Calculated properties

At the ωB97M-V//ωB97X-D3(BJ) level, gaseous La(NMe2)2(OH) (name: bis(dimethylamido)(hydroxo)lanthanum) shows a proportion of La 6s character in the extra electron's orbital in the optimised anion structure of 44 %, a proportion of La 5d character in the extra electron's orbital in the optimised anion structure of 17 %, a fraction of the relaxed anion's excess-electron orbital outside the occupied free-atom shells of 37 % and an rms radius of the anion orbital holding the extra electron after geometry relaxation of 3.5 Å.